First-principles data

crystal; case; method; remark; result
pristine (0001) facet of β-phase Si3N4; Cl atom (bonded to Si of the surface) of reacted HCl (split into Cl (on Si) and H (on N)), coverage 0.67 per nm²; HSE06 ΔSCF on r²SCAN+rVV10 geometries; "not checked against measurements; the surface is metastable, as it has a lower form; other products may be lower"; core-level Cl 2p3/2 binding-energy shift (relative to Cl bonded to H in gaseous HCl) -2.49 eV
α-cristobalite SiO2(101) slab terminated by 2.4 Me3SiO and 2.4 OH groups per nm² of surface; "Cl atom (bonded to Ta; Cl-Ta 2.32 Å; one of 4 alike) of intact adsorbed TaCl5, coverage 0.61 per nm²"; HSE06 ΔSCF on r²SCAN+rVV10 geometries; "not checked against measurements; one of several forms of this termination"; core-level Cl 2p3/2 binding-energy shift (relative to Cl bonded to Ta in gaseous TaCl5, 2.27 Å from its heavy neighbour) -2.34 eV